DFT results

* 4H-SiC, vanadium-on-Si substitution complexed with a Ge-on-Si substitution, 4H polytype, charge 0, spin 1/2, on the hexagonal site of Si and the quasi-cubic site of Si, about Cs symmetry, nucleus: Si with 4 C at 1.86 to 1.89 Å, 3.09 Å from the atom with the most spin, mean of 2 alike: PBEsol on HSE06 geometries (remark: the isotropic part lacks core polarization) Si-29 contact hyperfine constant -35.4 MHz, axial spin-dipolar term b of the ²⁹Si A-tensor (A∥ = a_iso + 2b) -1.61 MHz
* diamond cubic Si, Na interstitial defect complexed with Au on a lattice site, charge -1, spin 1/2, about C1 symmetry, nucleus: Si with 3 Si at 2.34 to 2.42 Å, 1 Au at 2.50 Å and 1 Na at 2.77 Å, with the most spin: HSE06 (remark: the isotropic part lacks core polarization) Si-29 contact hyperfine constant -207 MHz, axial spin-dipolar term b of the ²⁹Si A-tensor (A∥ = a_iso + 2b) -32.2 MHz
* beta-Si3N4, P-on-Si substitution complexed with a Mg-on-Si substitution, charge +1, spin 1, about C1 symmetry, nucleus: Si with 4 N at 1.72 to 1.74 Å, 1.74 Å from the atom with the most spin: HSE06 (remark: the isotropic part lacks core polarization) Si-29 contact hyperfine constant 15.1 MHz, axial spin-dipolar term b of the ²⁹Si A-tensor (A∥ = a_iso + 2b) -0.18 MHz
* alpha-quartz SiO2, K interstitial defect complexed with an Al-on-Si substitution, charge +1, spin 1/2, about C1 symmetry, nucleus: Si with 4 O at 1.59 to 1.67 Å, 1.67 Å from the atom with the most spin: DD-PBE0 on HSE06 geometries (remark: HSE06, which gave the structure, may spread the hole too far; the isotropic part lacks core polarization) Si-29 contact hyperfine constant 25.0 MHz, axial spin-dipolar term b of the ²⁹Si A-tensor (A∥ = a_iso + 2b) -0.84 MHz